{"compound": "MgSeO4", "space_group": "I-4", "system": "biaxially strained by +0.75% in the (001) plane", "method": "PBEsol", "remark": "without LO-TO splitting", "highest zone-center phonon frequency [cm-1]": 885}
{"compound": "CsCuF5", "space_group": "Immm", "method": "PBEsol", "remark": "without LO-TO splitting", "highest zone-center phonon frequency [cm-1]": 639}
{"compound": "CdHgZnTe3", "space_group": "Imm2", "method": "PET-OMAD-S (machine-learned potential)", "remark": "without LO-TO splitting", "highest zone-center phonon frequency [cm-1]": 174}
{"compound": "ordered ZrPTe0.5Se0.5", "space_group": "Imm2", "method": "BEEF-vdW", "remark": "without LO-TO splitting", "highest zone-center phonon frequency [cm-1]": 291}